Simulation summary

formula & case & theory & remark & result \\
\hline
amorphous TiSi with one added Ti atom & largest-void insertion with ionic relaxation, mean of the per-site values & DFT-r2SCAN & a learned potential made the glass & Bader charge of Ti (at the easiest hop's saddle) 0.91 e; Bader volume of Ti (at the easiest hop's saddle) 11.8 Å³; magnetic moment of Ti (at the easiest hop's saddle) 0.2 μB; distance from Ti to its nearest atom (at the easiest hop's saddle) 2.41 Å \\
loss of one Cl atom from adsorbed SiBrCl to the surface, forming SiBr* and Cl*, on Si-terminated WSi2(112) in the tetragonal phase & - & rev-vdW-DF2 & - & Cl-Si distance in the transition state (breaking bond) 2.30 Å; magnitude of the transition state's imaginary frequency (rigid slab) 68 cm-1; net Bader charge on the adsorbate in the transition state -0.37 e; zero-point correction to the forward barrier -0.02 eV \\
Hf0.5Zr0.5O2:Sr (Pca2₁, 3.12% cation-site substitution, 1.56% of O sites vacant for charge balance) & (111) film, 0% epitaxial strain, one Zr16Hf15SrO63 SQS supercell & r2SCAN+rVV10 & not checked against measurements & lattice constant a 5.260 Å; lattice constant b 5.048 Å; lattice constant c 5.086 Å \\
the reaction Al(Me-amd)(CH3)* → Al(CH3)* + Me-amd* on Ru(10-11) & Me-amd: N,N'-dimethylacetamidinate & optB88-vdW//rev-vdW-DF2 & this method puts whole depositions too far uphill & reaction energy (each species adsorbed separately) -0.27 eV \\